Simulation summary

Calculations on Ba3Mn2NbO9 [C2/m] with r2SCAN+U yield an electron density of states mass of 2.8 m_e, an effective density of conduction states at 300 K of 1.2e+20 per cm³, a distance to the next conduction band of its spin of 0.10 eV, a hole mass of 0.49 m_e, a hole density of states mass of 1.6 m_e and an effective density of valence states at 300 K of 5.3e+19 per cm³.
With r2SCAN+U, we obtain for Na2Mn2Cl3F3 [No. 155] an electron density of states mass of 0.48 m_e, an effective density of conduction states at 300 K of 8.2e+18 per cm³, a distance to the next conduction band of its spin of 0.78 eV, a hole mass of 9.0 m_e, a hole density of states mass of 13 m_e and an effective density of valence states at 300 K of 1.2e+21 per cm³.
With r2SCAN meta-GGA, we obtain for Na3DyTm2S6 [C2/m] an electron density of states mass of 1.4 m_e, an effective density of conduction states at 300 K of 4.1e+19 per cm³, a distance to the next conduction band of 0.51 eV, a hole mass of 0.94 m_e, a hole density of states mass of 1.9 m_e and an effective density of valence states at 300 K of 6.5e+19 per cm³.
Calculations on Ca4FeGa3O10 [No. 14] with r2SCAN+U yield an electron density of states mass of 18 m_e, an effective density of conduction states at 300 K of 2e+21 per cm³, a distance to the next conduction band of its spin of 0.00 eV, a hole mass of 9.5 m_e, a hole density of states mass of 11 m_e and an effective density of valence states at 300 K of 9e+20 per cm³.